DFT results

alpha-quartz GeO2 [P3221], +2% biaxial strain in the (0001) plane; PBEsol; lattice constant a 5.087 angstrom; cell parameter along the c axis 5.639 angstrom; density 4.124 g/cm³; ⟨d$_{NN}$⟩ 1.753 angstrom; distance from oxygen to the closest atom in its first coordination shell 1.753 angstrom; longest O bond length in the first coordination shell 1.758 angstrom; vs experimental value: unstrained GeO2 (hexagonal, P3121): density 4.25 g/cm³ (298 K); unstrained GeO2 (α-quartz type, P3121): a = 4.987, c = 5.652 Å (299 K)
GaIn2Sb3 [Cmcm]; r²SCAN+D3(BJ); average DOS within approximately ±0.4 eV of the Fermi level 0.512 states/eV per atom
GeSiO$_4$ [Cmmm]; rigid-ion Morse (force field) (remark: without LO-TO splitting); top zone-centre optical mode 1003 cm^-1
Zr$_3$Si$_3$N$_8$ [R3], (0001)-plane biaxial strain: -3%; PBEsol; hole eff. mass (directional harmonic avg.) 1.624 m_0; ΔE vs. the undeformed cell 24.18 meV atom⁻¹; mean in-plane normal stress in the tension-positive convention -11.48 GPa
SnSi$_2$Ge$_3$ [Cm]; PET-MAD-S 1.6 (machine-learned potential); energy per atom referenced to the Cm-ordered phase with 44% unlike pairs 1.879 meV atom⁻¹
HgBeS$_2$ [P6$_3$mc]; PET-OMAD-S (machine-learned potential); polycrystalline shear modulus in the Voigt-Reuss-Hill approximation 29.82 GPa; polycrystalline Young's modulus (Hill) 78.10 GPa; c$_{11}$ 91.10 GPa; c$_{12}$ 45.25 GPa; c$_{13}$ 47.92 GPa; c$_{33}$ 177.7 GPa
wurtzite CdS [P63mc], +3% uniaxial strain along [11-20]; MACE-MPA-0+D3(BJ) (machine-learned potential); ΔE vs. the undeformed cell 1.961 meV atom⁻¹; stress along the uniaxial loading direction (positive for tension) 0.878 GPa
GeSb$_2$S$_2$Te$_2$, two-dimensional structure, strained -1.6% along both in-plane axes; LDA (remark: doubtful); ionization energy 6.36 eV
Ti$_2$SiGe$_3$ [C2], under uniaxial strain of -1% in the [001] direction; PBE; cell volume per atom 15.6 A^3/atom
Li3PS2Se2 [P21]; PBE; polycrystalline longitudinal elastic wave velocity v$_l$ 3.754 km/s; transverse wave speed c$_T$ in a polycrystalline solid 1.920 km/s; Debye temperature from elastic constants 229.0 K
BaBe$_3$O$_4$ [P-62c]; revPBE; lowest optical phonon frequency at Γ (imaginary shown as negative) 84.13 cm^-1
AuCuSn$_2$ [P-3m1], under uniaxial strain of -0.75% in the [1-100] direction; PET-OMAD-S (machine-learned potential); cell volume per atom 20.2 A^3/atom